- AgBC4N3P in R3m: PET-MAD-S 1.6 (machine-learned potential) (remark: doubtful: the cell and its end members may not have kept one structure) ΔH_mix relative to AgBC4N4 (P-43m) and AgBC4P4 (P-43m) -26.92 meV/atom
- Ca5Ni2S12Sr3 in R32: optPBE-vdW electron effective mass 0.51 mₑ